First-principles data

Formula  System  Functional  Remark  Ir-Ir bond length (min) [Å]  Longest Ir–Ir bond length [Å]  Ir–F(ads) bond length [Å]
0.25 ML O(fcc)/Ir(111)-(2×2)  surface Ir atom (bonded to 9 Ir, and to F of the adsorbate; 1.2 Å below the adsorbate-free surface's top heavy atom) beside reacted CF (split into CO (with O from the slab, on Ir) and F (on Ir)), adsorption density 0.98 nm⁻²  r2SCAN+rVV10  other products may be lower  2.67  2.75  1.96